Task: estimate the DFT (r2SCAN) result for zirconium aluminum carbide (Zr3AlC4) [#221].
Answer: rigidity modulus 136 GPa and Young's modulus 336 GPa